Computed values

Task: estimate the r2SCAN result for NbCo₂Ir intermetallic in Fm3̄m, no. 225 (in the unit cell of NbCo₂Al).
Answer: magnetic moment 1.05 μB/atom